Simulation summary

Within r²SCAN with HSE06 band edges, F-site O in PbFCl-type NdSF (optimal growth conditions for forming the defect) is found to have a formation energy with Fermi level in mid gap of 0.36 eV. Within r²SCAN with HSE06 band edges, Sn-site Mn in Bi12SnO20 in No. 197 (optimal growth conditions for forming the defect) is found to have a formation energy with Fermi level in mid gap of -0.76 eV. Within r²SCAN with HSE06 band edges, Hf-site Nb in Hf2N2Se in No. 194 (optimal growth conditions for forming the defect) is found to have a formation energy with Fermi level in mid gap of 0.14 eV. Within r²SCAN with HSE06 band edges, antisite Hf on the Y sublattice in Y4Hf3O12 in No. 2 (2i site at (0.11, 0.13, 0.4), under the growth conditions most favorable for the defect) is found to have a formation energy with Fermi level in mid gap of -1.23 eV.